Within HSEsol, γ-Ni31Si12 is found to have an enthalpy of formation of -0.5 eV per atom. When it is measured, the formation enthalpy is -1850 kJ/mol, or -0.4459 eV/atom.
Within HSE06, calcia is found to have an enthalpy of formation of -3.0 eV per atom. In the lab, it shows a formation enthalpy of -635.5 kJ/mol (NaCl type).